binary-encounter-Bethe (BEB) theory on G0W0 levels//ωB97X-D3(BJ) run on gaseous SnF4(PH3), name: tetrafluoro(phosphine)tin (remark: not checked against measurements) finished: total electron ionization cross section at 15 eV = 0.266 Å², total electron ionization cross section at 20 eV = 2.45 Å², total electron ionization cross section at 30 eV = 6.34 Å², total electron ionization cross section at 50 eV = 10.2 Å², total electron ionization cross section at 70 eV = 11.5 Å², total electron ionization cross section at 100 eV = 11.9 Å²
binary-encounter-Bethe (BEB) theory on G0W0 levels//ωB97X-D3(BJ) run on gaseous OsO4, name: osmium tetroxide (remark: not checked against measurements) finished: total electron ionization cross section at 15 eV = 0.477 Å², total electron ionization cross section at 20 eV = 2.23 Å², total electron ionization cross section at 30 eV = 5.32 Å², total electron ionization cross section at 50 eV = 8.47 Å², total electron ionization cross section at 70 eV = 9.61 Å², total electron ionization cross section at 100 eV = 9.98 Å²
binary-encounter-Bethe (BEB) theory on Hartree-Fock orbitals with an ωB97M-V threshold run on gaseous BF3(NCMe), name: (acetonitrile)trifluoroboron (remark: not checked against measurements; its ionization threshold is unsure) finished: total electron ionization cross section at 15 eV = 0.105 Å², total electron ionization cross section at 20 eV = 1.20 Å²
binary-encounter-Bethe (BEB) theory on G0W0 levels//ωB97X-D3(BJ) run on gaseous WF5Cl, name: chloropentafluorotungsten (remark: not checked against measurements) finished: total electron ionization cross section at 15 eV = 0.293 Å², total electron ionization cross section at 20 eV = 2.14 Å², total electron ionization cross section at 30 eV = 6.12 Å², total electron ionization cross section at 50 eV = 10.2 Å², total electron ionization cross section at 70 eV = 11.9 Å², total electron ionization cross section at 100 eV = 12.5 Å²
binary-encounter-Bethe (BEB) theory on G0W0 levels//ωB97X-D3(BJ) run on gaseous SnF4(thf), name: tetrafluoro(tetrahydrofuran)tin (remark: not checked against measurements) finished: total electron ionization cross section at 15 eV = 0.564 Å², total electron ionization cross section at 20 eV = 3.92 Å², total electron ionization cross section at 30 eV = 10.1 Å², total electron ionization cross section at 50 eV = 16.3 Å², total electron ionization cross section at 70 eV = 18.4 Å², total electron ionization cross section at 100 eV = 18.9 Å²
binary-encounter-Bethe (BEB) theory on G0W0 levels//ωB97X-D3(BJ) run on gaseous BCl(OH)2, name: chlorodihydroxyborane (remark: not checked against measurements) finished: total electron ionization cross section at 15 eV = 0.639 Å², total electron ionization cross section at 20 eV = 2.37 Å², total electron ionization cross section at 30 eV = 5.14 Å², total electron ionization cross section at 50 eV = 7.72 Å², total electron ionization cross section at 70 eV = 8.47 Å², total electron ionization cross section at 100 eV = 8.48 Å²
binary-encounter-Bethe (BEB) theory on G0W0 levels//ωB97X-D3(BJ) run on gaseous [InCl3]2, name: indium trichloride dimer (remark: not checked against measurements) finished: total electron ionization cross section at 15 eV = 3.12 Å², total electron ionization cross section at 20 eV = 9.51 Å², total electron ionization cross section at 30 eV = 17.8 Å², total electron ionization cross section at 50 eV = 24.9 Å², total electron ionization cross section at 70 eV = 26.4 Å², total electron ionization cross section at 100 eV = 25.7 Å²